Simulation summary

Crystal, Symmetry, System, Theory, Remark, Result
RbZn11(210) surface, No. 141, -, RPBE, "on the second side of (210), C next to Zn, O to Rb and Zn", RPBE activation energy for CO2 dissociation from the gas phase 0.844 eV; transition-state energy ETS for dissociative adsorption of CO2 with the RPBE functional 0.84 eV; RPBE dissociative adsorption energy of CO2 (adjacent fragments) 0.69 eV
Ce2CoCuGe4, Amm2, (001) surface, RPBE, "on the first side of (001), C next to Ce and Ge, O to Ce", RPBE activation energy for CO2 dissociation from the gas phase 0.414 eV
MnP-type PdSi(011) surface, No. 62, -, RPBE, "on (011), nearest to Si", RPBE activation energy for CO2 dissociation from the gas phase 0.828 eV
Cu3AsSe2S2(101) surface, No. 5, -, RPBE, "on (101), C next to Se, O to As", RPBE activation energy for CO2 dissociation from the gas phase 2.586 eV; transition-state energy ETS for dissociative adsorption of CO2 with the RPBE functional 2.59 eV
BaYCuS3(010) surface, No. 63, -, RPBE, "on (010), C next to Ba, O to Ba and S", "RPBE activation energy for CO2 dissociation from the gas phase 2.726 eV; ΔE‡(CO2* dissociation, RPBE) 2.92 eV; transition-state energy ETS for dissociative adsorption of CO2 with the RPBE functional 2.73 eV"
CaNiN(001) surface, No. 131, -, RPBE, "on (001), C next to N and Ni, O to Ca and Ni", "RPBE activation energy for CO2 dissociation from the gas phase 0.469 eV; ΔE‡(CO2* dissociation, RPBE) 1.34 eV; transition-state energy ETS for dissociative adsorption of CO2 with the RPBE functional 0.47 eV"
Lu2CoGa3(01-11) surface, No. 164, -, RPBE, "on (01−11), with the saddle 1.04 eV below the gas", RPBE activation energy for CO2 dissociation from the gas phase 0.00 eV
ZrZnAl2(111) surface, No. 123, -, RPBE, "on (111), C next to Al and Zr, O to Zr", RPBE activation energy for CO2 dissociation from the gas phase 0.10 eV
Li6Al(0001) surface, No. 166, -, RPBE, "on (0001), with the saddle 1.47 eV below the gas", RPBE activation energy for CO2 dissociation from the gas phase 0.00 eV
Pd21Ge8, I41/a, (100) surface, RPBE, "on the PdGe side of (100), C next to Pd, O to Ge and Pd", RPBE activation energy for CO2 dissociation from the gas phase 1.672 eV; RPBE dissociative adsorption energy of CO2 (adjacent fragments) 0.97 eV; transition-state energy ETS for dissociative adsorption of CO2 with the RPBE functional 1.67 eV
Nd5GaBi3(10-10) surface, No. 193, -, RPBE, "on (10−10), with the saddle 0.51 eV below the gas", RPBE activation energy for CO2 dissociation from the gas phase 0.00 eV
ZnIn2SnAs4(102) surface, No. 121, -, RPBE, "on (102), C next to Sn, O to As and In", RPBE activation energy for CO2 dissociation from the gas phase 2.031 eV; transition-state energy ETS for dissociative adsorption of CO2 with the RPBE functional 2.03 eV
SrNiSn3(112) surface, No. 107, -, RPBE, "on the Ni side of (112), C next to Ni, O to Sn and Sr", "RPBE activation energy for CO2 dissociation from the gas phase 0.749 eV; ΔE‡(CO2* dissociation, RPBE) 1.17 eV; transition-state energy ETS for dissociative adsorption of CO2 with the RPBE functional 0.75 eV"
KPdSn3(112) surface, No. 107, -, RPBE, "on the Pd side of (112), C next to K and Pd, O to K and Sn", "RPBE activation energy for CO2 dissociation from the gas phase 1.326 eV; ΔE‡(CO2* dissociation, RPBE) 1.42 eV; transition-state energy ETS for dissociative adsorption of CO2 with the RPBE functional 1.33 eV"